Computed values

According to HSE, the P-on-Si substitutional center near the interface of SiO2 with the polar basal planes of 4H-SiC (SiC side of interface 2 between C-face 4H-SiC(000-1) and SiO2, depth 1.4 Å, site with bonds to 4 C) (remark: one site in one model) has a net magnetic moment (spin only) in charge state +1 of 0.00 Bohr magnetons, a P–C bond length, the shortest bond of the P atom, in charge state +1 of 1.807 Å and a net atomic charge on the P atom from IAO population analysis, charge state +1 of 1.26 e.

At the HSE level, a near-interface indium vacancy in the Al2O3/As-terminated In0.5Ga0.5As(001) stack (depth 8.4 Å in In0.5Ga0.5As from interface 2, the lower (001) In0.5Ga0.5As face, As-terminated, in contact with Al2O3, bonded to 4 As) (remark: one site in one model) shows a net magnetic moment (spin only) in charge state -3 of 0.00 Bohr magnetons and a minimum As–As distance across the vacancy (q = -3) of 3.40 Å.